DFT results

Formula & System & Method & Remark & Result \\
\hline
a-InGaZnO$_4$ cooled at a rate of 270 × 10¹² K/s & O atom (bonded to 3 In; to 3 In and 1 Zn without the defect; 3.86 Å from the defect) at interstitial H (charge -1; as a hydroxyl; nearest metals Zn at 2.2 Å, Zn at 2.3 Å, In at 2.5 Å, In at 2.6 Å and In at 2.7 Å) & r²SCAN & such values missed their lab check; a learned potential made the glass; metals trap two of the electrons, and in HSE06 such forms are almost never as stable as charge +1; includes a lasting rearrangement of the glass & NQCC C_Q for ¹⁷O 5.50 MHz; asymmetry η$_Q$ of the quadrupole coupling tensor 0.28 \\
amorphous In-Ga-Zn oxide (In:Ga:Zn = 1:3:2) & O atom (bonded to 2 Ga and 1 Zn; 2.99 Å from the defect) at interstitial H (charge +1; as a hydroxyl; nearest metals Zn at 2.2 Å, Zn at 2.4 Å, Ga at 2.4 Å, Zn at 2.5 Å and Zn at 2.5 Å) & r²SCAN & such values missed their lab check; a learned potential made the glass & NQCC C_Q for ¹⁷O 3.87 MHz; asymmetry η$_Q$ of the quadrupole coupling tensor 0.46 \\
amorphous oxide of In and Zn in the atomic ratio 1:1 & O atom (bonded to 2 In and 2 Zn at 1.93 to 2.26 Å), non-defective cell, melt-quench realization 2 & HSE06 on r2SCAN geometries & such values missed their lab check; a learned potential made the glass & NQCC C_Q for ¹⁷O 2.62 MHz \\
a-Ga$_2$O$_3$ & O atom (bonded to 3 Ga; 3.17 Å from the defect) at interstitial H (charge -1; as a hydroxyl; nearest metals Ga at 2.5 Å, Ga at 2.5 Å, Ga at 2.6 Å, Ga at 2.7 Å and Ga at 2.7 Å) & LAK on r2SCAN geometries & such values missed their lab check; a learned potential made the glass; metals trap two of the electrons, and in HSE06 such forms are almost never as stable as charge +1; includes a lasting rearrangement of the glass & NQCC C_Q for ¹⁷O 5.32 MHz \\
amorphous indium gallium zinc oxide with an atomic ratio of In:Ga:Zn = 5:1:3 & O atom (bonded to 3 In; 3.98 Å from the defect) at interstitial H (charge -1; as H on metal; nearest metals Zn at 1.7 Å, Ga at 1.7 Å, Zn at 2.8 Å, Zn at 2.9 Å and Ga at 3.1 Å) & LAK on r2SCAN geometries & such values missed their lab check; a learned potential made the glass; usually not the lowest form at this charge; includes a lasting rearrangement of the glass & NQCC C_Q for ¹⁷O -3.80 MHz \\
amorphous indium gallium zinc oxide with an atomic ratio of In:Ga:Zn = 10:1:1 & O atom (bonded to 3 In at 2.08 to 2.27 Å), non-defective cell, melt-quench realization 1 & HSE06 on r2SCAN geometries & such values missed their lab check; a learned potential made the glass & NQCC C_Q for ¹⁷O -3.05 MHz \\
amorphous indium gallium zinc oxide with an atomic ratio of In:Ga:Zn = 3:1:2 & O atom (bonded to 2 In and 2 Zn; 2.72 Å from the defect) at interstitial H (charge -1; as H on metal; nearest metals In at 1.8 Å, In at 2.0 Å, In at 2.8 Å, In at 3.0 Å and In at 3.4 Å) & r²SCAN & such values missed their lab check; a learned potential made the glass; usually not the lowest form at this charge; includes a lasting rearrangement of the glass & NQCC C_Q for ¹⁷O 1.54 MHz; asymmetry η$_Q$ of the quadrupole coupling tensor 0.85 \\
amorphous indium gallium zinc oxide with an atomic ratio of In:Ga:Zn = 1:3:6 & O atom (bonded to 1 Ga and 2 Zn; 2.71 Å from the defect) at interstitial H (charge -1; as H on metal; nearest metals Ga at 1.6 Å, Ga at 2.3 Å, Zn at 2.6 Å, Zn at 3.1 Å and Zn at 3.3 Å) & LAK on r2SCAN geometries & such values missed their lab check; a learned potential made the glass; usually not the lowest form at this charge & NQCC C_Q for ¹⁷O 4.37 MHz \\
amorphous indium gallium zinc oxide with an atomic ratio of In:Ga:Zn = 4:2:3 & O atom (bonded to 1 Ga and 2 Zn; 2.79 Å from the defect) at interstitial H (charge +1; as a hydroxyl; nearest metals Zn at 2.4 Å, In at 2.5 Å, Zn at 2.6 Å, In at 2.7 Å and Ga at 3.0 Å) & r²SCAN & such values missed their lab check; a learned potential made the glass & NQCC C_Q for ¹⁷O 4.66 MHz; asymmetry η$_Q$ of the quadrupole coupling tensor 0.28 \\
amorphous indium gallium zinc oxide with an atomic ratio of In:Ga:Zn = 2:1:1 & O atom (bonded to 3 In and 1 Zn; 2.76 Å from the defect) at interstitial H (charge -1; as a hydroxyl; nearest metals In at 2.5 Å, In at 2.7 Å, Zn at 2.7 Å, In at 2.8 Å and Ga at 3.0 Å) & LAK on r2SCAN geometries & such values missed their lab check; a learned potential made the glass; metals trap two of the electrons, and in HSE06 such forms are almost never as stable as charge +1; includes a lasting rearrangement of the glass & NQCC C_Q for ¹⁷O 3.13 MHz \\
amorphous indium gallium zinc oxide with an atomic ratio of In:Ga:Zn = 1:2:1 & O atom (bonded to 2 Ga and 1 Zn at 1.84 to 1.95 Å), non-defective cell, melt-quench realization 1 & r2SCAN with semicore states & such values missed their lab check; a learned potential made the glass & NQCC C_Q for ¹⁷O 4.99 MHz \\
amorphous indium gallium zinc oxide with an atomic ratio of In:Ga:Zn = 5:1:6 & O atom (bonded to 2 In and 2 Zn; to 2 In and 1 Zn without the defect; 3.09 Å from the defect) at an O vacancy (charge 0; the missing O was bonded to 2 In, 1 Ga and 1 Zn; nearest metals Ga at 1.6 Å, In at 1.8 Å, Zn at 2.3 Å, In at 2.7 Å and In at 3.5 Å) & LAK on r2SCAN geometries & such values missed their lab check; a learned potential made the glass & NQCC C_Q for ¹⁷O -3.82 MHz \\
amorphous oxide of In and Zn in the atomic ratio 1:3 & O atom (bonded to 4 Zn at 1.94 to 2.22 Å), non-defective cell, melt-quench realization 4 & r²SCAN & such values missed their lab check; a learned potential made the glass & NQCC C_Q for ¹⁷O 2.69 MHz; asymmetry η$_Q$ of the quadrupole coupling tensor 0.46 \\